First-principles data

| crystal | system | functional | remark | barrier height ΔE‡ [eV] | backward activation energy from the adsorbed product complex [eV] | overall barrier Eb (biggest climb from any state to a downstream state, up to and including desorption) [eV] |
|---|---|---|---|---|---|---|
| OH-covered a-SiO2 with 4.1 OH sites per nm² | reaction O-H* + O-SnMe(NMe2)2* → (O)2SnMe(NMe2)* + HNMe2 (later ligand exchange; following O-H* + SnMe(NMe2)3 → O-SnMe(NMe2)2* + HNMe2; the grafted Sn is bonded to one O of the surface), A_cell = 1.45 nm² | RPBE//r2SCAN+rVV10 | r2SCAN+rVV10 missed its lab check on barriers; a higher saddle may lie on the way; one patch of a glass that a learned potential made | 0.21 | 0.57 | 0.23 |